First-principles data

amorphous InGaZnO4 of low density (5.24 g/cm³), O atom (bonded to 2 In and 1 Zn; 2.90 Å from the defect) at an O vacancy holding one H (charge -1; as H on metal; the missing O was bonded to 2 In and 2 Zn; nearest metals In at 1.7 Å, Zn at 1.8 Å, In at 2.1 Å, Zn at 2.3 Å and Ga at 3.4 Å) / HSE06 on r2SCAN geometries (remark: such values missed their lab check; a learned potential made the glass; it may ionize in a larger cell; metals trap two of the electrons, and in HSE06 such forms are almost never as stable as charge +1) / quadrupole coupling C_Q of ¹⁷O: 6.15 MHz